According to r2SCAN, Ir8SbAs23 (No. 6) has a K0 of 141 GPa.
According to r2SCAN+rVV10, CsPrZnSe3 (No. 63) has a K0 of 26 GPa.
According to PBEsol, PtB (No. 166) has a K0 of 219 GPa.
At the r2SCAN level, B2 MgAu shows a K0 of 93 GPa.
According to r2SCAN, DyNiRh (No. 74) has a K0 of 152 GPa.
According to r2SCAN+rVV10, Ti5Pd (Cmmm) has a K0 of 128 GPa.
According to r2SCAN+rVV10, TiAuAl2 (No. 123) has a K0 of 141 GPa.
At the r2SCAN level, HfGeTe (No. 129) shows a K0 of 40 GPa.
According to r2SCAN, DyNiSn4 (No. 65) has a K0 of 73 GPa.
According to r2SCAN+rVV10, CaBi2Se4 (R-3m) has a K0 of 36 GPa.
According to r2SCAN, Sc11Ir4 (No. 225) has a K0 of 107 GPa.
At the r2SCAN level, Y7Al24MoO48 (No. 5) shows a K0 of 170 GPa.